Simulation summary

Task: estimate the r²SCAN result for Ca5LaAg6 (Cmmm).
Answer: absorption of a small sphere in water (400 to 700 nm) 41 μm²/μm³ and absorption of a small sphere in water (700 to 1350 nm) 10 μm²/μm³

Task: estimate the r²SCAN result for Y2ZrNi2 (Immm).
Answer: field gradient Vzz (Y) -1.21 ×10²¹ V/m², field gradient's asymmetry (Y) 0.32, field gradient Vzz (Zr) 7.42 ×10²¹ V/m², field gradient's asymmetry (Zr) 0.39, quadrupole coupling size (Zr) 31.6 MHz and highest NQR line (Zr) 9.20 MHz